Computed values

Crystal; System; Functional; Remark; Initial-state energy (molecule next to the bond) referenced to the free gas and the bare glass [eV]
SiOₓ glass (x = 1.5, simulated as Si44O66); reaction Si-Si + HCl → Si-Cl + H-Si of one molecule with one Si-Si bond, local geometry of one site picked for a low-lying saddle point: 2.38 Å bond from the attacked Si (bound to 3 O, 1 Si) to the leaving Si (bound to 2 O, 2 Si, angles to the bond 108°, 108° and 115°); r²SCAN+rVV10; "not checked against measurements; the glass is a bond-switching model"; -0.42
borophosphosilicate glass with three B and two P to 14 Si (modelled as Si28B6P4O75); reaction Si-O + CH3OH → Si-OCH3 + H-O of one molecule with one Si-O bond, at one 1.61 Å bond picked as typical, with the attacked Si bonded to 4 O, and the leaving O to 2 Si at an angle of 137° to the bond; PBE0-D3(BJ) on r²SCAN+rVV10 geometries; "not checked against measurements; the glass is a bond-switching model"; 0.20
SiOₓ glass (x = 1.75, simulated as Si40O70); reaction Si-Si + HCl → Si-Cl + H-Si of one molecule with one Si-Si bond, at a 2.34 Å bond chosen as representative, where the Si under attack is bound to 3 O and 1 Si and the departing Si to 3 O and 1 Si, the latter's back bonds at 102°, 115° and 120° to the bond; r²SCAN+rVV10; "not checked against measurements; the glass is a bond-switching model"; -0.24
AlN in non-crystalline form; reaction Al-N + H2S → Al-SH + H-N of one molecule with one Al-N bond, at one 1.81 Å bond picked for a low transition state and for a low product, with the attacked Al bonded to 4 N, and the leaving N to 4 Al at angles of 86°, 109° and 126° to the bond; r²SCAN+rVV10; "not checked against measurements; a learned potential made the glass; other bonds change too; the search is unsure in glasses with a metal"; 1.28
InGaZnO4 in non-crystalline form; reaction Zn-O + H2S → Zn-SH + H-O of one molecule with one Zn-O bond, representative site with a 1.92 Å Zn–O bond, target Zn bound to 4 O, leaving O bound to 1 Ga, 1 Zn and 1 In inclined at 110° and 113° to the bond; r²SCAN+rVV10; "not checked against measurements; a learned potential made the glass; other bonds change too; the search is unsure in glasses with a metal"; 3.70
CaMgSi2O6 in non-crystalline form; reaction Si-O + NH3 → Si-NH2 + H-O of one molecule with one Si-O bond, one typical bond, r(Si–O) = 1.68 Å, CN(attacked Si) = 4 O, CN(leaving O) = 2 Si + 1 Ca, θ at O = 89°, 124° relative to the bond; PBE0-D3(BJ) on r²SCAN+rVV10 geometries; "not checked against measurements; a learned potential made the glass; other bonds change too; the search is unsure in glasses with a metal; includes a lasting rearrangement of the glass"; 1.51
amorphous La2Si2O7; reaction Si-O + HCl → Si-Cl + H-O of one molecule with one Si-O bond, at one 1.69 Å bond picked as typical, with the attacked Si bonded to 4 O, and the leaving O to 2 Si and 1 La at angles of 90° and 135° to the bond; r²SCAN+rVV10; "not checked against measurements; a learned potential made the glass; other bonds change too; the search is unsure in glasses with a metal; includes a lasting rearrangement of the glass"; 3.11
silicon-rich a-SiN:H ([H] = 13 at.%, cell composition Si52N56H16); reaction Si-H + H2 → Si-H + H2 of one molecule with one Si-H bond, one typical site, r(Si–H) = 1.48 Å, CN of attacked Si = 1 H + 3 N, CN of leaving H = 1 Si; r²SCAN on r²SCAN+rVV10 geometries; "not checked against measurements; the glass is a bond-switching model"; 0.02
GeSe in non-crystalline form; reaction Ge-Se + HF → Ge-F + H-Se of one molecule with one Ge-Se bond, at a typical bond of length 2.37 Å, where the Ge under attack has 2 Se and 2 Ge neighbors and the departing Se has 2 Ge, at 107° to the bond; rev-vdW-DF2 on r²SCAN+rVV10 geometries; "not checked against measurements; a learned potential made the glass; other bonds change too"; 0.35
amorphous In2O3; reaction In-O + H2S → In-SH + H-O of one molecule with one In-O bond, at one 2.1 Å bond picked as typical, with the attacked In bonded to 5 O, and the leaving O to 4 In at angles of 99°, 106° and 126° to the bond; r²SCAN on r²SCAN+rVV10 geometries; "not checked against measurements; a learned potential made the glass; other bonds change too; the search is unsure in glasses with a metal; includes a lasting rearrangement of the glass"; 4.16
Si4O5N2 in non-crystalline form; reaction Si-O + HCl → Si-Cl + H-O of one molecule with one Si-O bond, single site chosen for a low-energy TS and product: bond length 1.64 Å, Si under attack bound to 3 O and 1 N, departing O bound to 2 Si with a bond angle of 94°; PBE0-D3(BJ) on r²SCAN+rVV10 geometries; "not checked against measurements; a learned potential made the glass"; -0.47
fluorosilicate glass (SiOF) with 7% F (modelled as Si36F8O68); reaction Si-O + HBr → Si-Br + H-O of one molecule with one Si-O bond, at one 1.63 Å bond picked for a low product, with the attacked Si bonded to 4 O, and the leaving O to 2 Si at an angle of 128° to the bond; r²SCAN on r²SCAN+rVV10 geometries; "not checked against measurements; the glass is a bond-switching model"; 0.46
SrTiO3 in non-crystalline form; reaction Sr-O + NH3 → Sr-NH2 + H-O of one molecule with one Sr-O bond, a single bond of length 2.41 Å selected for low TS energy, target Sr bound to 7 O, departing O bound to 2 Ti plus 1 Sr at 106° and 159° from the bond; PBE0-D3(BJ) on r²SCAN+rVV10 geometries; "not checked against measurements; a learned potential made the glass; other bonds change too; the search is unsure in glasses with a metal"; -0.36
hydrogenated amorphous silicon, with 10% H (modelled as H12Si108); reaction Si-Si + HBr → Si-Br + H-Si of one molecule with one Si-Si bond, at one 2.29 Å bond picked as typical, with the attacked Si bonded to 1 H and 3 Si, and the leaving Si to 4 Si at angles of 103°, 113° and 123° to the bond; rev-vdW-DF2 on r²SCAN+rVV10 geometries; "not checked against measurements; a learned potential made the glass; some cells of the glass have a lower form"; 1.03
Hf2Si2O5N2 in non-crystalline form; reaction Si-O + NH3 → Si-NH2 + H-O of one molecule with one Si-O bond, single Si–O bond (1.61 Å) selected for a low-lying transition state, with the Si under attack coordinated by 3 O + 1 N and the leaving O coordinated by 1 Si + 1 Hf, angle to the bond 166°; r²SCAN on r²SCAN+rVV10 geometries; "not checked against measurements; a learned potential made the glass; other bonds change too; the search is unsure in glasses with a metal"; -0.39
ZrSiO4 in non-crystalline form; reaction Zr-O + NH3 → Zr-NH2 + H-O of one molecule with one Zr-O bond, for a single typical 2.24 Å bond, target Zr 6-fold coordinated by O, leaving O attached to 1 Si and 2 Zr at 106° and 129° to the bond; r²SCAN on r²SCAN+rVV10 geometries; "not checked against measurements; a learned potential made the glass; other bonds change too; the search is unsure in glasses with a metal"; -0.89